Computed values

When a 5-atom Ta cluster on α-cristobalite SiO2(101) with 4.9 single silanols per nm² (lowest flat-lying form) is calculated with r2SCAN+rVV10 (remark: may include a change of the surface itself; the flat form may be barely stable, or a saddle; the flat form isn't level), the shortest Ta-Ta internuclear distance in the cluster is 2.36 Å, the shortest distance to a surface O atom is 2.10 Å, the cluster net charge from Bader analysis is 1.33 e, the Hirshfeld net spin population N↑ − N↓ of the cluster is 1.1 μB and the E_adh (vs. isolated cluster at its as-adsorbed geometry, positive if bound) is 3.42 eV.